Computed values

r²SCAN gives YCu2Be3 [P6/mmm] a total magnetic moment per atom of 0.00 Bohr magnetons per atom.
PBE predicts that LiB6S3 [C2/m] has a ΔHf of -0.39 eV/atom.
r2SCAN+U gives CoPdCl4 [P2/m] a maximum atomic magnetic moment μ_max of 2.68 Bohr magnetons, a magnetic polarization J of 0.00 T and an E(lowest non-FM order) − E(FM) of -2 meV per magnetic atom.
r²SCAN gives PtRh2O4 [P-3m1] (remark: the magnetic order is undecided) a total magnetic moment per atom of 0.14 Bohr magnetons per atom.